Computed values

Formula, Space group, Functional, Result
orthorhombic Ni4Zr3Ge2Si2, Immm, r²SCAN, absorption cross section per unit volume of a small sphere in water from 400 to 700 nm 12 μm²/μm³; absorption cross section per unit volume of a small sphere in water from 700 to 1350 nm 4.5 μm²/μm³
orthorhombic CrAlPt2O8, Immm, HSE06, calculated band-gap energy 0.0 eV
tetragonal ordered Sr0.0625Ca0.9375, P4/mmm, r²SCAN, main component Vzz of the EFG tensor at Sr 0.23 ×10²¹ V/m²; EFG asymmetry parameter η at the Sr site 0.00; modulus of the strontium nuclear quadrupole coupling e²Qq/h 1.70 MHz; maximum strontium nuclear quadrupole resonance (NQR) frequency 0.284 MHz
monoclinic RhCaO3, P2_1/m, r²SCAN, bulk modulus 158 GPa
Mg2ScO2(PO4), C2/c, r²SCAN, nearest-neighbour P–O distance 1.53 Å; nearest-neighbour Mg–O distance 2.00 Å; nearest-neighbour Sc–O distance 2.03 Å
HfZr6Al, P4/mmm, r²SCAN, free-carrier plasma energy without interband screening 3.32 eV; minimum Drude plasma frequency over polarization directions 2.79 eV; lowest plasmon energy ħω_pl 16.21 eV; −Re(ε)/Im(ε) at a wavelength of 633 nm 0.42; solar absorptance of an opaque sample 36 %; T_lum (film thickness 10 nm) 24 %
rhombohedral Co12CeB6, R-3m, r²SCAN, Ce 5d orbital occupancy per atom 2.3; EF-referenced center of mass of the occupied Ce 5d partial DOS -3.06 eV; Ce 4f orbital occupancy per atom 1.1; EF-referenced center of mass of the occupied Ce 4f partial DOS -0.66 eV; Co 3d orbital occupancy per atom 7.8; EF-referenced center of mass of the occupied Co 3d partial DOS -2.34 eV
rhombohedral In4AuRh2, R-3m, r²SCAN, main component Vzz of the EFG tensor at Rh -9.58 ×10²¹ V/m²; EFG asymmetry parameter η at the Rh site 0.00